Computed values

compound & system & theory & remark & result \\
\hline
V_O–NH complex near the Al₂O₃/Si(001) interface & 0.2 Å into the amorphous Al2O3 from interface 1, the upper (001) face of Si against Al2O3 & HISS & one site in one model; not checked against measurements & binding energy (positive if bound) relative to a free NH radical, charge 0 before and after 5.46 eV; Eb (positive = bound) vs. free NH radical, EF = E_VBM of Si 5.46 eV; binding energy of NH relative to the free radical (positive = bound), Fermi energy at the Si gap centre 5.46 eV; energy to remove the bound NH as a free radical, with EF at the CBM of Si 5.46 eV \\
an S vacancy with added NH near the interface of amorphous HfO2 on monolayer WS2 & 1.5 Å into the monolayer WS2 from interface 1 & HSE06+D3(BJ) & one site in one model; the passivant doesn't stay bonded at the defect; includes a wider rearrangement of the stack; not checked against measurements & binding energy (positive if bound) relative to a free NH radical, charge 0 before and after 7.05 eV; binding energy (positive if bound) relative to a free NH radical (Fermi level at the VBM of monolayer WS2) 7.38 eV; binding energy (positive if bound) relative to a free NH radical (Fermi level at mid-gap of monolayer WS2) 7.05 eV; binding energy (positive if bound) relative to a free NH radical (Fermi level at the CBM of monolayer WS2) 6.51 eV \\